Q: What does r2SCAN meta-GGA give for the (310) Zn3Sb4O6F6 surface (space group I-43m) (F (out of O2F2) termination above O (out of O2F2), Sb, Zn2F2, Sb, OF2 (out of O2F2) and ZnO2, from the bulk band edges)?
A: The valence band maximum below the vacuum level is 7.77 eV.

Q: What does r2SCAN meta-GGA give for the (001) ScZr2N2 surface (space group Immm) (Sc termination above N and, on the other side, N termination above Zr)?
A: The average surface energy of the two slab faces is 2.05 J/m^2 and the mean tensile surface stress averaged over in-plane directions is 0.2 N/m.

Q: What does DD-RSH-CAM give for a S-for-F substitution in cubic perovskite CsCaF3 (space group Pm-3m) (remark: further charges may be stable)?
A: The trap level E_t − E_v (−/0) is 7.70 eV and the trap depth E_c − E_t (−/0) is 5.20 eV.

Task: estimate the r2SCAN+rVV10 with HSE06 band edges result for a Cl monovacancy in ScOCl (space group Pmmn) (remark: further charges may be stable).
Answer: E_ZPL (hole capture, initial charge 0) 4.49 eV, relaxation energy for hole capture in charge state 0 1.03 eV, mean phonon energy ħω for hole capture at q = 0 49 meV, lower bound on the Huang–Rhys factor S for hole capture in charge state 0 20.9, classical NMP hole-capture barrier (initial charge state 0) 2.89 eV and emission maximum assuming radiative hole capture by a center of charge 0 3.46 eV

Task: estimate the HSE06 hybrid DFT result for a vacancy of C next to interstitial H in 3C-SiC (space group F-43m) (remark: the atom fills the vacancy).
Answer: metastable trap level E_t − E_v (2+/3+) 0.99 eV and metastable trap depth E_c − E_t (2+/3+) 1.23 eV

Q: What does r2SCAN meta-GGA give for a random alloy of Cu2Cd0.75Mn0.25GeS4 (space group Pmn21)?
A: The formation enthalpy is -0.54 eV atom⁻¹.

Task: estimate the r2SCAN meta-GGA result for the (110) surface of Sr2CrReO6 (space group Fm-3m) (ending in half a plane of O over Sr2CrReO2).
Answer: m_loc of the uppermost Cr sites 2.25 μ_B and m_loc of the uppermost Re sites 0.32 μ_B

Task: estimate the r2SCAN meta-GGA result for the (001) GdFeO3-type YTiO3 surface (2 O termination above O).
Answer: m_loc of the uppermost Ti sites 0.42 μ_B

Q: What does r2SCAN with HSE06 band edges give for a Li-for-Ti substitution in anatase (TiO2) (defect formation energy minimized over growth conditions)?
A: The formation energy ΔE_f with the Fermi level at the center of the bandgap is 2.97 eV.

Task: estimate the r2SCAN+rVV10 with HSE06 band edges result for a Hf-for-Sc substitution in Sc3In3ZrSe8 (space group R-3m) (defect formation energy minimized over growth conditions).
Answer: formation energy ΔE_f with the Fermi level at the center of the bandgap 0.50 eV

Q: What does r2SCAN with HSE06 band edges give for a Mg self-interstitial in Mg3WN4 (space group Pmn2_1) (defect formation energy minimized over growth conditions)?
A: The formation energy at the VBM for charge state +2 is -2.24 eV and the formation energy at the VBM for charge state +1 is 1.31 eV.

Task: estimate the HSE06 hybrid DFT result for As on S's site in ZrP2S6 (space group P42/m) (site 4j at 0.18 0.84 0).
Answer: trap level E_t − E_v (+/2+) 0.08 eV, trap depth E_c − E_t (+/2+) 2.43 eV, trap level E_t − E_v (0/+) 1.23 eV, trap depth E_c − E_t (0/+) 1.27 eV, trap level E_t − E_v (−/0) 1.43 eV and trap depth E_c − E_t (−/0) 1.07 eV

Q: What does HSE06 hybrid DFT give for the (10-11) Li2ZrF6 surface (space group P-31m) (F termination above F, from the bulk band edges)?
A: The conduction band minimum below the vacuum level is 2.74 eV.

Task: estimate the r2SCAN with HSE06 band edges result for a vanadium self-interstitial in AlVO4 (space group C2/m) (remark: further charges may be stable).
Answer: spectral width of the emission at room temperature (h⁺ capture, initial q = +2) 0.52 eV

Task: estimate the r2SCAN meta-GGA result for a substitutionally disordered alloy of Co2FeGa0.75Si0.25 (space group Fm-3m).
Answer: E_mix -12.8 meV atom⁻¹, regular-solution interaction parameter -0.273 eV per shared site, net magnetic spin moment μ_spin 1.32 μB per atom, density 8.58 g/cc and deviation from Vegard's law, (V − V_Vegard)/V_Vegard -0.2 %

Task: estimate the HSE06 hybrid DFT result for the complex formed by a Mg-for-Si substitution and interstitial F in α-quartz SiO2 (remark: Mg_Si–F_i(-3) may not be converged; Mg_Si–F_i can rearrange into a lower defect; shallow levels aren't counted).
Answer: lowest stable charge state -3 e